1. (110)-oriented KHg2 surface (Imma), slab thickness = 10.8 Å: r²SCAN electron work function 2.67 eV
2. (001)-oriented Ru2GeSi surface (P2_1), slab thickness = 9.7 Å: r²SCAN electron work function 4.58 eV